DFT results

DFT-PBEsol run on orthorhombic NbO5V (space group Pnma, No. 62), Mg atom occupying a vanadium lattice site (Mg_V), 1/4 substitution finished: energy of substitution = 7.3 eV